Calculated properties

[scalar-relativistic MP2] an isolated pair of neutral P and Zr atoms, lowest electronic state found, head-on collision, by centre-of-mass energy (remark: not checked against measurements): distance of closest approach (at 1000 eV) = 0.525 Å, distance of closest approach (at 3000 eV) = 0.3518 Å
[scalar-relativistic r2SCAN] an isolated pair of neutral Nb and Sn atoms, lowest electronic state found, head-on collision, by centre-of-mass energy (remark: not checked against measurements): distance of closest approach (at 1 eV) = 2.046 Å, distance of closest approach (at 3 eV) = 1.945 Å, distance of closest approach (at 10 eV) = 1.753 Å, distance of closest approach (at 30 eV) = 1.507 Å, distance of closest approach (at 100 eV) = 1.212 Å, distance of closest approach (at 300 eV) = 0.944 Å
[scalar-relativistic Hartree-Fock] isolated system of one neutral argon atom and one neutral potassium atom, b = 0 trajectory on the lowest electronic state found, as a function of relative translational energy (remark: not checked against measurements): distance of closest approach (at 1 eV) = 2.461 Å, distance of closest approach (at 3 eV) = 2.123 Å, distance of closest approach (at 10 eV) = 1.760 Å, distance of closest approach (at 30 eV) = 1.407 Å, distance of closest approach (at 100 eV) = 1.001 Å, distance of closest approach (at 300 eV) = 0.728 Å
[scalar-relativistic MP2] an isolated pair of neutral Ne and Se atoms, lowest electronic state found, head-on collision, by centre-of-mass energy (remark: not checked against measurements): distance of closest approach (at 1000 eV) = 0.440 Å, distance of closest approach (at 3000 eV) = 0.2888 Å
[scalar-relativistic r2SCAN] isolated system of one neutral rhenium atom and one neutral mercury atom, b = 0 trajectory on the lowest electronic state found, as a function of relative translational energy (remark: not checked against measurements): distance of closest approach (at 300 eV) = 1.023 Å, distance of closest approach (at 1000 eV) = 0.781 Å, distance of closest approach (at 3000 eV) = 0.590 Å
[scalar-relativistic ωB97M-V] isolated system of one neutral krypton atom and one neutral lanthanum atom, b = 0 trajectory on the lowest electronic state found, as a function of relative translational energy (remark: not checked against measurements): distance of closest approach (at 1 eV) = 2.579 Å, distance of closest approach (at 3 eV) = 2.288 Å, distance of closest approach (at 10 eV) = 1.939 Å, distance of closest approach (at 30 eV) = 1.614 Å, distance of closest approach (at 100 eV) = 1.263 Å, distance of closest approach (at 300 eV) = 0.959 Å
[scalar-relativistic CCSD(T)] an isolated pair of neutral Y and Te atoms, lowest electronic state found, head-on collision, by centre-of-mass energy (remark: not checked against measurements; less sure, as one determinant describes the pair poorly): distance of closest approach (at 30 eV) = 1.570 Å
[scalar-relativistic Hartree-Fock] isolated system of one neutral zinc atom and one neutral rhenium atom, b = 0 trajectory on the lowest electronic state found, as a function of relative translational energy (remark: not checked against measurements; lacks spin-orbit coupling, which matters here): distance of closest approach (at 1 eV) = 2.528 Å, distance of closest approach (at 3 eV) = 2.099 Å, distance of closest approach (at 10 eV) = 1.725 Å, distance of closest approach (at 30 eV) = 1.421 Å, distance of closest approach (at 100 eV) = 1.117 Å